First-principles data

Compound & System & Functional & Substitution energy E$_{sub}$ [eV] \\
\hline
tetragonal PdS & Mo substituting for Pd (site 3 of 3), 1 in 16 & r2SCAN meta-GGA & 1.04 \\